Calculated properties

According to vdW-DF3-opt2, Co2TaSi2 (I4/mmm) has a DOS within ~0.2 eV of EF of 0.498 states/eV per atom.

According to OFR2, B20 PdAl has a DOS within ~0.2 eV of EF of 0.266 states/eV per atom.

At the HSE03 level, ScTi4Cu (P4/mmm, tetragonal) shows a DOS within ~0.2 eV of EF of 0.495 states/eV per atom.

According to r2SCAN, Y3ZrSn2 (P-4m2, tetragonal) (keeping the Sc3ZrSn2 lattice) has a DOS within ~0.2 eV of EF of 0.713 states/eV per atom.

According to vdW-DF, TaV2Si6 (C222, orthorhombic) has a DOS within ~0.2 eV of EF of 0.503 states/eV per atom.

At the TASK level, HfZrSi2 (Amm2, orthorhombic) (keeping the HfZrGa2 lattice) shows a DOS within ~0.2 eV of EF of 0.240 states/eV per atom and an average Fermi velocity of 4.754 10⁵ m/s.

At the optB86b-vdW level, NaZn4As3 (R-3m) shows a DOS within ~0.2 eV of EF of 0.051 states/eV per atom.

At the r2SCAN level, TaPd2 (I4/mmm, tetragonal) shows a DOS within ~0.2 eV of EF of 0.434 states/eV per atom, an average Fermi velocity of 4.631 10⁵ m/s, a direction-averaged Drude plasma frequency of 4.265 eV, an intraband plasma frequency ωp (E ∥ ab) of 4.303 eV, a c-axis Drude plasma frequency of 4.187 eV and a ρ0λ averaged over transport directions of 14.86 10⁻¹⁶ Ω m².

At the PBEsol level, MoPt2Ni (P4/mmm, tetragonal) shows a DOS within ~0.2 eV of EF of 1.298 states/eV per atom, an average Fermi velocity of 2.745 10⁵ m/s, a spin polarisation of the electronic states near the Fermi level of 10.62 %, a shear modulus (VRH average) of 102.9 GPa, a Young's modulus E in the Hill approximation of 273.6 GPa and a C11 of 366.1 GPa.

At the LDA level, CdZnSn (P63mc) shows a DOS within ~0.2 eV of EF of 0.390 states/eV per atom.

According to revTPSS, Ru2Si3 (P-3m1, trigonal) has a DOS within ~0.2 eV of EF of 0.519 states/eV per atom.

According to r2SCAN, Nb3Pd (Pm-3n, cubic) has a DOS within ~0.2 eV of EF of 1.116 states/eV per atom.

At the PBEsol level, ZrPt2Ge3 (Pm, monoclinic) shows a DOS within ~0.2 eV of EF of 0.541 states/eV per atom, a shear modulus (VRH average) of 20.63 GPa, a Young's modulus E in the Hill approximation of 58.30 GPa, a direction-averaged Drude plasma frequency of 3.205 eV, a ρ0λ averaged over transport directions of 19.68 10⁻¹⁶ Ω m² and a VRH Poisson's ratio of 0.413.

At the optB86b-vdW level, LaScSi (P4/nmm, tetragonal) shows a DOS within ~0.2 eV of EF of 1.499 states/eV per atom.

According to PBEsol, InSnCu4 (F-43m, cubic) has a DOS within ~0.2 eV of EF of 0.234 states/eV per atom.

At the N12 level, Ge3Te4 (R-3m, rhombohedral) (keeping the Sn3Te4 lattice) shows a DOS within ~0.2 eV of EF of 0.723 states/eV per atom.